Calculations on HgGeSe [Pmmn] with PET-OMAD-S+D3(BJ) (machine-learned potential) yield a formation enthalpy of -0.10 eV per atom.
With r²SCAN+SOC, we obtain for Ru2V5Ta5 [Pmma, #51] (2:2 superlattice) (remark: doubtful: it includes the strain energy of another functional's geometry) a formation enthalpy of -0.17 eV per atom.
Calculations on Pd4Si [Cmmm] with DFT-LDA yield an optical reflectance for 589 nm light of 54.76 %, a refractive index n (λ = 589 nm) of 2.714, an absorption index k at 589 nm of 3.194, a refractive index n (λ = 193 nm) of 1.367 and an absorption index k at 193 nm of 1.561.
Calculations on AuAgTi6 [Pm-3, #200] (1:1 superlattice) with HSE12 yield a mean density of states in a window of roughly ±0.4 eV centred on E_F of 0.582 states/eV per atom.
With MACE-MPA-0 (machine-learned potential), we obtain for Mg2SiGeO6 [C2/m, #12] (1:1 superlattice) a formation enthalpy of -2.41 eV per atom.
With HSE, we obtain for IrCeSi [I4_1md, #109] a calculated electronic band gap of 0.00 eV.
Calculations on ordered Ta0.5Nb0.5Mo3 [P4/mmm, #123] (2:2 superlattice) with GGA-PBEsol yield a formation enthalpy of -0.10 eV per atom.
Calculations on V2GaInO8 [P2, #3] (1:1 superlattice) with PET-MAD-S 1.6 (machine-learned potential) yield a largest normal-mode wavenumber at the simulation cell's Brillouin-zone center of 818.4 cm^-1.
Calculations on GaCuZr [P6_3/mmc, #194] with HSE yield a formation enthalpy of -0.48 eV per atom.
With AM05, we obtain for In2Mg4CaSrO2 [P4/mmm, #123] (1:1 superlattice) (remark: doubtful: it includes the strain energy of another functional's geometry) a formation enthalpy of -1.09 eV per atom.
Calculations on CuNiPtFe [I-4m2, #119] with MS1 yield a mean density of states in a window of roughly ±0.4 eV centred on E_F of 0.474 states/eV per atom, a spin polarization P close to the Fermi level of -38.64 % and a largest atomic spin magnetic moment of 3.161 μ_B.
With vdW-DF2, we obtain for Ni2AgPb [I4/mmm] (remark: doubtful: it includes the strain energy of another functional's geometry) a formation enthalpy of 0.38 eV per atom.
With DFT-LDA, we obtain for K4Sn2Ge2As2SbP [Cm] (1 + 1 superlattice) (remark: doubtful: it includes the strain energy of another functional's geometry) a formation enthalpy of -0.32 eV per atom.
Calculations on Ti2Cu3Ag3 [Pmm2] (1 + 1 superlattice) with AM05 yield a calculated electronic band gap of 0.00 eV.
With PET-OMat-S (machine-learned potential), we obtain for IrCoZr4 [I422, #97] an elastic stiffness constant C44 of 25.72 GPa, a largest normal-mode wavenumber at the simulation cell's Brillouin-zone center of 189.2 cm^-1, a Hill-averaged Poisson ratio of 0.421, a longitudinal sound speed in the polycrystalline material of 4.292 km s⁻¹, a speed of sound (shear waves, polycrystal) of 1.589 km s⁻¹ and a Θ_D (elastic) of 199.5 K.
Calculations on CsHTe [P21/m] with HSE yield a hole effective mass m_h* harmonically averaged over directions of 0.850 m0.
Calculations on HgZnAs2P2 [R3m, #160] (1:1 superlattice) with GGA-PBEsol yield a formation enthalpy of 0.14 eV per atom.
Calculations on ordered Cd0.5Hg0.5Te [P3m1, #156] (1:1 superlattice) with Stillinger-Weber (force field) yield a volume of 33.8 A^3/atom.
Calculations on BaSiGe [P2/m, #10] (1:1 superlattice) with SevenNet-l3i5 (machine-learned potential) yield a K_0 of 41 GPa.
Calculations on Ta3W3Au2 [R-3] (2 + 2 superlattice) with r²SCAN yield a volume of 16.9 A^3/atom.
With PET-OMat-S (machine-learned potential), we obtain for ordered Zr0.5Ti0.5Si2 [C2/m, #12] (2:2 superlattice) a volume of 15.7 A^3/atom.
With SevenNet-l3i5 (machine-learned potential), we obtain for Ca2AuO3 [C2/m] a G_VRH of 37.85 GPa, a Young's modulus (Voigt–Reuss–Hill average) of 98.20 GPa, a largest normal-mode wavenumber at the simulation cell's Brillouin-zone center of 493.7 cm^-1, a Hill-averaged Poisson ratio of 0.297, a longitudinal sound speed in the polycrystalline material of 4.582 km s⁻¹ and a speed of sound (shear waves, polycrystal) of 2.462 km s⁻¹.
With r²SCAN, we obtain for PdIrHf2Si2 [Pmc2_1, #26] (1:1 superlattice) a formation enthalpy of -1.05 eV per atom.
With r²SCAN, we obtain for InSeS [C2/m, #12] a S–neighbour distance averaged over the 4 closest atoms of 2.662 Å.
Calculations on BiGaInCoLa [Pmm2, #25] (2:2 superlattice) with GGA-PBEsol yield a volume of 23.4 A^3/atom.
Calculations on NiFeRh2Zr8 [P42_12, #90] (2:2 superlattice) with PET-OMat-S (machine-learned potential) yield a G_VRH of 12.20 GPa, a Young's modulus (Voigt–Reuss–Hill average) of 35.30 GPa, a Hill-averaged Poisson ratio of 0.447, a longitudinal sound speed in the polycrystalline material of 4.118 km s⁻¹, a speed of sound (shear waves, polycrystal) of 1.274 km s⁻¹ and a Θ_D (elastic) of 161.0 K.
Calculations on a 2D sheet of InSb2Te4 (double layer, interlayer rotation 180°, Te–Te eclipsed across the interface) with optPBE-vdW yield a WF of 4.91 eV.
Calculations on Mo2Ti2S5Se3 [Cm, #8] with DFT-LDA (remark: doubtful: it includes the strain energy of another functional's geometry) yield a formation enthalpy of -1.09 eV per atom.
With DFT-LDA, we obtain for CuPtAl3 [P2/m] (1 + 1 superlattice) a mean density of states in a window of roughly ±0.4 eV centred on E_F of 0.209 states/eV per atom.
Calculations on NbCu2Al [P4/mmm] with r²SCAN yield a volumetric mass density of 7.429 g/cm³, a mean nearest-neighbour (NN) spacing of 2.579 Å, a lattice constant a of 2.837 Å, a c lattice constant of 6.858 Å and a Nb–neighbour distance averaged over the 12 closest atoms of 2.793 Å.
With PET-MAD-S 1.6 (machine-learned potential), we obtain for ordered AlAs0.5P0.5 [P-3m1, #164] (2:2 superlattice) a G_VRH of 35.56 GPa, a Young's modulus (Voigt–Reuss–Hill average) of 94.94 GPa, a Hill-averaged Poisson ratio of 0.335, a longitudinal sound speed in the polycrystalline material of 6.078 km s⁻¹, a speed of sound (shear waves, polycrystal) of 3.027 km s⁻¹ and a Θ_D (elastic) of 392.5 K.
Calculations on ZnAg2BaGe [Imm2, #44] with M11-L yield a calculated electronic band gap of 0.00 eV.